| formula | space group | system | method | lowest zone-centre optic mode frequency (negative when imaginary) [cm-1] |
|---|---|---|---|---|
| trigonal C3NbTiW | P3m1 | - | DFT-r2SCAN | 97.54 |
| tetragonal ordered MgS0.8Te0.2 | I-4m2 | +0.75% biaxial strain parallel to (001) | SevenNet-0 (machine-learned potential) | 50.32 |
| tetragonal CaCd3Mg2 | P4/mmm | - | DFT-r2SCAN | 65.60 |
| orthorhombic SbF3 (antimony(III) fluoride) | Ama2 | - | r2SCAN+D3(BJ) | 63.73 |
| monoclinic GeSSeSn | Cm | - | DFT (LDA) | 53.77 |
| tetragonal ordered InP0.2Sb0.8 | I-4 | - | SevenNet-0 (machine-learned potential) | 45.58 |
| hexagonal CsS2Sc | P63/mmc | -1.5% [1-100] uniaxial strain | DFT-r2SCAN | 48.62 |
| ScZr2HgN | P4/mmm | - | SG4 | 105.3 |
| hexagonal CInTiW | P-6m2 | - | PET-OMAD-S (machine-learned potential) | 58.89 |
| monoclinic Sc2Te3 (scandium(III) telluride) | C2/c | at 6 GPa | DFT-r2SCAN | 46.84 |
| tetragonal CaGeS4Tl2 | I-42m | - | DFT-PBEsol | 30.69 |
| orthorhombic Pb4SSeTe2 | Pmm2 | - | DFT-PBEsol | -63.11 |